{"formula": "KCl", "sg": "Pm-3m, cubic", "xc": "DFT (LDA)", "computed band gap E_g [eV]": 5.17, "experiment": "KCl (rock-salt, Fm-3m): band gap = 8.5 eV (approximate)"}
{"formula": "HfTiGe2", "sg": "P21/m, monoclinic", "xc": "DFT-PBEsol", "a [angstrom]": 5.203, "lattice parameter b [angstrom]": 3.803, "cell parameter along the c axis [angstrom]": 6.782, "density [g/cc]": 9.198, "average nearest-neighbor distance ⟨d_NN⟩ [angstrom]": 2.611, "conventional unit cell angle β [deg]": 90.44}